[DFT-LDA] tetragonal WB: enthalpy of formation = -0.42 eV atom⁻¹; vs experimental value: formation enthalpy = -66.1 kJ/mol, or -0.343 eV/atom (tetragonal, 298 K)
[DFT (r2SCAN)] MgSc₂N in P6₃/mmc: enthalpy of formation = -1.07 eV atom⁻¹
[DFT (r2SCAN)] Nb₅Sr₂O₉ in P4/mmm: enthalpy of formation = -2.79 eV atom⁻¹
[DFT (r2SCAN)] Fe3Co4Ge in R-3m: enthalpy of formation = -0.21 eV atom⁻¹